DFT results

Calculations on reacted trisilylamine (split into H7NSi3 (on Mo) and 2 × H (on Mo)) on adsorbate-free Mo(110) (adsorption density 0.89 nm⁻²) with r2SCAN on r2SCAN+rVV10 geometries (remark: other products may be lower) yield a work function with the adsorbate present of 4.50 eV.
Calculations on reacted HexSH (split into C6H13S (on Ru) and H (on Ru)) on adsorbate-free Ru(0001) (adsorption density 0.99 nm⁻²) with r2SCAN on r2SCAN+rVV10 geometries (remark: other products may be lower) yield a work function with the adsorbate present of 3.86 eV.
With r2SCAN on r2SCAN+rVV10 geometries, we obtain for intact adsorbed AlCl3 on adsorbate-free Ir(111) (adsorption density 0.98 nm⁻²) a work function with the adsorbate present of 5.89 eV.
With r2SCAN on r2SCAN+rVV10 geometries, we obtain for intact adsorbed TiCl4 on TiN(111) slab capped by a complete O plane in place of the next N plane, with one O–H bond per three capping O atoms (adsorption density 1.08 nm⁻²) (remark: an idealized termination) a work function with the adsorbate present of 5.63 eV.
With r2SCAN on r2SCAN+rVV10 geometries, we obtain for intact adsorbed N2 on Si-terminated bare CoSi2(111) surface (outermost trilayer Si-Co-Si) (adsorption density 0.91 nm⁻²) a work function with the adsorbate present of 5.29 eV.
Calculations on intact adsorbed H2 on adsorbate-free W(110) (adsorption density 0.88 nm⁻²) with r2SCAN on r2SCAN+rVV10 geometries (remark: partly dissociated, with a bond stretched by over 18%; at best metastable, as a reacted form is lower) yield a work function with the adsorbate present of 4.73 eV.
With r2SCAN on r2SCAN+rVV10 geometries, we obtain for intact adsorbed pyridine on adsorbate-free Rh(111) (adsorption density 1.01 nm⁻²) a work function with the adsorbate present of 4.39 eV.
With r2SCAN on r2SCAN+rVV10 geometries, we obtain for intact adsorbed EtCOOH on clean (110)-oriented RuAl surface (adsorption density 1.00 nm⁻²) a work function with the adsorbate present of 3.98 eV.